Simulation summary

When N_O in bixbyite indium oxide (space group Ia-3) (net magnetization 0 μB (q = +5), 1 μB (q = +4)) is calculated with hybrid DFT (HSE06) (remark: it has rearranged away from the named sites; an unsure charge correction; the same atoms are lower as another defect; such barriers missed their lab check, and real ones can be far lower), the electron capture barrier from Marcus theory (initial charge state +5) is 0.20 eV.